Calculated properties

According to rev-vdW-DF2, the reaction HfCpCl2* → HfCpCl* + Cl* on Hf/N-terminated HfN(100) has a dTS(Hf-Cl), breaking bond of 3.37 angstrom, a ν‡ (magnitude of the imaginary frequency, fixed slab) of 65 cm-1, a Bader charge on the adsorbate in the transition state (net) of -0.74 e and a ΔE_ZPE‡ for the forward reaction of -0.01 eV.